First-principles data

According to r²SCAN+U, Ti$_{2}$VO$_{5}$ (space group C2/c, No. 15) has a mean linear thermal expansion at 300 K in the full quasi-harmonic approximation by r2SCAN+U of 5.5 10⁻⁶/K and a share of the positive part of the expansion at 300 K that modes with a negative Grüneisen parameter cancel, by r2SCAN+U of 1 %.